Calculations on the reaction Ir(MeCp)(chd)* → Ir(MeCp)* + chd* on Ir(111) precovered with 3.7 NH per nm² (1.61 nm² cell, chd: 1,3-cyclohexadiene) with harmonic transition-state theory on r2SCAN+rVV10//rev-vdW-DF2 (remark: the same calculation in rev-vdW-DF2 missed its lab check on clean surfaces' barriers; the layer has a lower arrangement that the search missed; the search may have missed a lower arrangement of the layer; the path may rise further; only an estimate, as no saddle converged; may be too fast, as any rise to the separated fragments isn't counted) yield a log10(k1/s⁻¹), forward step, T = 200 °C of 2.1, a log10(k1/s⁻¹), forward step, T = 300 °C of 4.0, a log10(k1/s⁻¹), forward step, T = 400 °C of 5.3 and a log10(reaction probability per collision from the gas) at 300 °C, site blocking by the layer ignored of -3.9.
With harmonic transition-state theory on RPBE//rev-vdW-DF2, we obtain for the reaction Ru(CH2CHCHCH2)(PhEt)* + O* → Ru(PhEt)* + CH2CHCHCH2O* on Ru(0001) (PhEt: ethylbenzene) (remark: a bond is so stretched that an adsorbate may be little more than its pieces; the barrier may be far too high, as the path may not begin at the reactant's lowest pose; only an estimate, as no saddle converged) a common logarithm of the rate constant of the forward reaction in s⁻¹ per site, at 200 °C and unit coverages of -13.3, a common logarithm of the rate constant of the forward reaction in s⁻¹ per site, at 300 °C and unit coverages of -8.8 and a common logarithm of the rate constant of the forward reaction in s⁻¹ per site, at 400 °C and unit coverages of -5.6.
Calculations on the reaction MoO2(acac)2* → MoO2(acac)* + acac* on Mo(110) precovered with 1.7 acac per nm² (1.75 nm² cell, acac: acetylacetonate) with harmonic transition-state theory on r2SCAN+rVV10//rev-vdW-DF2 (remark: the same calculation in rev-vdW-DF2 missed its lab check on clean surfaces' barriers; the layer rearranges into a higher form than its reference, and a lower one may exist; the search may have missed a lower arrangement of the layer; may be too fast, as any rise to the separated fragments isn't counted) yield a log10(k1/s⁻¹), forward step, T = 200 °C of 0.0, a log10(k1/s⁻¹), forward step, T = 300 °C of 2.3, a log10(k1/s⁻¹), forward step, T = 400 °C of 3.9 and a log10(reaction probability per collision from the gas) at 300 °C, site blocking by the layer ignored of 0.0.
Calculations on the decomposition of surface-bound CH3CH2I to surface-bound C2H5 and I on Rh(111) with 3.0 coadsorbed PF3 per nm² (1.01 nm² of surface per periodic cell) with harmonic transition-state theory on r2SCAN+rVV10//rev-vdW-DF2 (remark: the same calculation in rev-vdW-DF2 missed its lab check on clean surfaces' barriers; the slab's lower magnetic state isn't used) yield a log10(k1/s⁻¹), forward step, T = 200 °C of 7.3, a log10(k1/s⁻¹), forward step, T = 300 °C of 8.2, a log10(k1/s⁻¹), forward step, T = 400 °C of 8.8 and a log10 of the reverse rate constant in s⁻¹ at 300 °C, per site at unit coverages of -4.2.